First-principles data

HSE06 gives Gd3Pd3CdSn2 (Amm2) (remark: doubtful) an energy of mixing from GdPdSn and GdPdCd in the P-62m structure of 10.70 meV/atom.